Calculations on Mg2PtPd3 intermetallic (space group Cmmm) with r2SCAN+SOC yield a density of states within about 0.2 eV of the Fermi energy of 0.430 states/eV per atom.

Calculations on a (010)-oriented slab of AlCu intermetallic (approximately 8 Å thick, indexed in the ordered unit cell, with In on the outermost Al sites) with MS0 yield a density of states within about 0.2 eV of the Fermi energy of 0.409 states/eV per atom.